Calculated properties

According to EAM (force field), TiTaMoCo in F-43m has an average volume per atom of 15.6 Å^3/atom.
At the r2SCAN+D3(BJ) level, a (110)-oriented surface of Ti4CO in I41md (slab thickness = 7.4 Å) (remark: doubtful: it includes the strain energy of another functional's geometry) shows a surface formation energy of 3.23 J/m2.
At the r²SCAN level, a (111) film of VPd3 (about 11 Å thick, with Ni for the outermost Pd) (remark: doubtful: the cell isn't fully relaxed) shows an E_vac − EF of 4.48 eV.
According to HSE06, a neutral Ga-on-Pd antisite (Ga_Pd) in YRh2PdGa4 in R-3m (32-atom simulation cell) has an electronic DOS in a window of about ±0.4 eV centered on the Fermi energy of 0.353 states/eV per atom.
At the HSE06 level, a (001)-oriented surface of scheelite-type SrZnF4 (slab thickness = 5.8 Å) shows a computed smallest direct gap of 7.263 eV.
According to HSE06, a (11-20)-oriented surface of Cd2ZnS2Te in P3m1 (slab thickness = 6.2 Å) has a VBM depth below vacuum of 6.02 eV.
At the r²SCAN level, a Si-on-Ga substitution (Si_Ga) (5-fold site) in ScPdGa4 in P21/m (substitution level 1/16) shows a substitutional energy of 0.42 eV.
According to r²SCAN, a Cd-on-Cu substitution (Cd_Cu) in Cu2ZnBr4 in P-42m (substitution level 1/8) has a computed maximum bandgap in the neighbourhood of the Fermi energy of 0.796 eV and a computed ε(lowest unoccupied) − ε(highest occupied) of 0.000 eV.
At the HSE12 level, a (11-20)-oriented surface of TlCdCrCl6 in P312 (slab thickness = 6.5 Å) (remark: doubtful: it includes the strain energy of another functional's geometry) shows a surface formation energy of 0.19 J/m2.
At the HSE06 level, LaScO3 in R-3 shows an E_f of -3.56 eV atom⁻¹.
At the r²SCAN level, a Ni-on-Zn substitution (Ni_Zn) in monoclinic ZnWO4 (substitution level 1/4) shows a total spin magnetic moment of the cell of 2 μ_B and a maximum spin magnetic moment on a single atom of 1.683 μ_B.
According to PET-MAD-S 1.6 (machine-learned potential), AuIn4Sb in R-3m has an elastic stiffness constant C44 of 6.73 GPa, a Poisson's ratio νH in the Hill approximation of 0.409, a longitudinal wave speed cL in a polycrystal of 2.786 km s⁻¹, a shear sound speed (polycrystalline) of 1.095 km s⁻¹ and a Debye temperature derived from elastic moduli of 123.2 K.
According to PBEsol, InSbO4 in Cmmm has a computed Eg of 0.55 eV.
At the PBEsol level, a Mn-on-Ni substitution (Mn_Ni) in BiNiF6 in R-3 (substitution level 1/4) shows a substitutional energy of -3.73 eV.
According to HSE06, Mg3RhPt2 in P-3m1 has an electronic DOS in a window of about ±0.4 eV centered on the Fermi energy of 0.177 states/eV per atom.
According to r²SCAN, a (11-20) film of InAl2NAs2 (around 8 Å in thickness, indices relative to the ordered structure's axes, outermost As exchanged for P) has a VBM depth below vacuum of 5.56 eV.
At the PBEsol level, a Sc-on-Ba substitution (Sc_Ba) in Ba2LaRuO6 in R-3 (substitution level 1/6) (remark: not the ground state) shows a computed maximum bandgap in the neighbourhood of the Fermi energy of 1.411 eV and a computed ε(lowest unoccupied) − ε(highest occupied) of 0.000 eV.
According to PBEsol, a vanadium-on-Ti substitution in a sheet of HfTi2Te6 (substitution level 1/8) (remark: doubtful: it includes the strain energy of another functional's geometry) has a substitutional energy of 1.16 eV.
At the LDA level, AgCu7 in P4/mmm shows an electronic DOS in a window of about ±0.2 eV centered on the Fermi energy of 0.279 states/eV per atom.
At the r²SCAN level, the (110) surface of MnCoPtGa in F-43m (6.3 Å film) shows an electronic DOS in a window of about ±0.2 eV centered on the Fermi energy of 0.449 states/eV per atom, a spin polarisation of the electronic states near the Fermi level of -16.82 % and a maximum spin magnetic moment on a single atom of 3.981 μ_B.
According to BEEF-vdW, a neutral Rh vacancy (V_Rh) in RhPd3 in Pm-3m (32-atom simulation cell) has an electronic DOS in a window of about ±0.4 eV centered on the Fermi energy of 1.868 states/eV per atom.
At the r2SCAN-L level, SrCo3Ge2 in P6/mmm shows an electronic DOS in a window of about ±0.4 eV centered on the Fermi energy of 0.844 states/eV per atom.
According to PBEsol, Li2Mn3Te4 in Cm has a magnetic moment per atom of 1.57 μ_B/atom.
According to r2SCAN+rVV10, a (010)-oriented surface of InAuNiSn in C2/m (slab thickness = 10.3 Å) has an E_vac − EF of 4.62 eV.
According to PBEsol, an In-on-Zr substitution (In_Zr) in ZrSiC2 in P3m1 (substitution level 1/9) has a substitutional energy of 2.82 eV.
At the r²SCAN level, a (100)-oriented surface of Ga3NAsSb in Imm2 (slab thickness = 7.5 Å) shows an average distance from each atom to its closest neighbor of 2.227 angstrom, a vertical distance between the film's topmost and bottommost nuclei of 6.296 angstrom and a shortest interatomic distance of 1.908 angstrom.
At the r2SCAN+D3(BJ) level, a neutral Mo vacancy (V_Mo) (site 1 of 5) in WMo5Ir4Pt2 in Pmm2 (48-atom host supercell, chemical potentials taken from the elemental phases) shows a ΔEf of 2.82 eV.
According to HSE06, InGaAs2 in I-42d has an average volume per atom of 25.6 Å^3/atom.
At the LDA level, a neutral Ir vacancy (V_Ir) in Y2Ir3Zn in R-3m (24-atom host supercell, chemical potentials taken from the elemental phases) (remark: doubtful: it includes the strain energy of another functional's geometry) shows a ΔEf of 2.35 eV.
At the HSE06 level, a (100)-oriented surface of Ga2PAs in Pca21 (slab thickness = 10.2 Å) shows a computed smallest direct gap of 1.534 eV. As measured, GaP0.5As0.5 (alloy, F-43m) has a smallest direct gap of 2.04 eV (polycrystal, 1e+17 carriers per cm³, 300 K, electroreflectance).
At the r²SCAN level, CuBiHfS4 in Imma shows a lattice parameter a of 7.495 angstrom, a lattice parameter b of 7.594 angstrom and a c lattice constant of 10.90 angstrom.
According to r2SCAN+SOC, a neutral Zn-on-Pd antisite (Zn_Pd) in SrPd2Zn in C2/m (36-atom simulation cell) has an electronic DOS in a window of about ±0.4 eV centered on the Fermi energy of 0.338 states/eV per atom.